DFT results

crystal & space group & system & theory & m$_{h}$* (harmonic average over directions) [m0] & strain energy per atom [meV atom⁻¹] & uniaxial stress (tension positive) [GPa] \\
\hline
Pb3MgSe4 & R-3m & +1.5% uniaxial strain along [1-100] & DFT-r2SCAN & 0.178 & 1.051 & 0.842 \\